Compound; Symmetry; Case; Method; Result
intermetallic Co4Pd3; I4/mmm, tetragonal; -; EAM (force field); "Hill-averaged shear modulus G_H 59.23 GPa; Young's modulus (Voigt–Reuss–Hill average) 160.7 GPa; C11 284.7 GPa; C12 117.7 GPa; C13 167.2 GPa; C33 207.1 GPa"
Sr3MgFe2O9; P-3m1; -; PBEsol+SOC; net spin moment 0.00 μB/atom
Ru4Cu3Ag2; Imm2; at 8 GPa; PBEsol; calculated band gap 0.00 eV
lanthanum palladium silicide La3Pd4Si4; Immm, orthorhombic; -; r²SCAN; ΔH_f -0.99 eV atom⁻¹